DFT results

monoclinic Y2ScGaAlN5 [Cm, no. 8]
functional: GGA-PBEsol
harmonic mean of the directional hole effective masses: 0.490 m_0
mixing energy relative to Y3GaAlN5 and Sc3GaAlN5 in the Cm structure: 22.44 meV per atom

orthorhombic bismuth oxytelluride [Fmmm, no. 69]
functional: GGA-PBEsol
average volume per atom: 19.9 A^3/atom

rhombohedral elemental bismuth(11-20) [R-3m, no. 166], 6.9 Å slab
functional: GGA-PBE
nearest-neighbor distance averaged over all atoms: 2.953 Å
slab thickness between the outermost nuclei: 4.295 Å
closest atom–atom distance: 2.856 Å

monoclinic Sn2Ge3Se2TeS2 [Cm, no. 8]
functional: SevenNet-l3i5 (machine-learned potential)
remark: doubtful: the cell and its end members may not have kept one structure
mixing energy relative to Sn2Ge3Se2Te3 and Sn2Ge3Se2S3 in the Cm structure: 3.512 meV per atom